DFT results

- IrLaSi₃ [I4mm, #107], neutral Si-site vacancy (4-fold site), 25 atoms per supercell: BLYP density of states within about 0.4 eV of the Fermi level 0.368 states/eV per atom
- AlGaN₂ [Pmc2₁, #26], (0 1 0) slab, film thickness 5.4 Å: PBE0@PBE calculated smallest direct gap 4.494 eV
- LiIn2 [P-3m1], (0001) surface, 7.2 Å film: PET-OMat-S (machine-learned potential) surface energy 0.62 J/m²
- AsLi₂Mg₂P [P-4m2, #115]: HSE06@PBE calculated band gap 1.94 eV